compound; symmetry; system; method; computed smallest direct gap [eV]
Ag2CdGeSe2Te2; Fmm2; on the lattice of Ag2CdSiSe2Te2; HISS; 0.779